Computed values

compound & symmetry & theory & result \\
\hline
CaZnGe$_2$O$_6$ & No. 148 & DSH & calculated band gap E$_g$ 7.01 eV \\
Nb$_4$Co$_3$ & No. 191 & DFT-HSE06 & c$_{33}$ 456.5 GPa; c$_{44}$ 86.26 GPa; Poisson's ratio (Hill) 0.274; polycrystalline longitudinal elastic wave velocity v$_l$ 6.533 km/s; transverse sound velocity v$_t$ of the polycrystalline aggregate 3.644 km/s; Debye temperature Θ$_D$ from the average sound velocity 498.7 K \\
TiIrCo$_4$ & No. 216 & DFT-PBEsol & calculated band gap E$_g$ 0.00 eV \\
AuAl$_3$In$_2$Se$_8$ & No. 81 & vdW-DF-cx & harmonic average of the effective mass of holes over crystal directions 0.982 m_e \\